| Compound | System | Theory | Remark | C_Q(¹⁷O) [MHz] | Asymmetry parameter η of the electric field gradient tensor |
|---|---|---|---|---|---|
| low-density amorphous InGaZnO4 (4.75 g/cm³) | O atom (bonded to 1 In, 1 Ga and 2 Zn at 1.84 to 2.21 Å), defect-free, melt-quenched sample 7 | DFT (r2SCAN) | such values missed their lab check; a learned potential made the glass | -3.06 | 0.85 |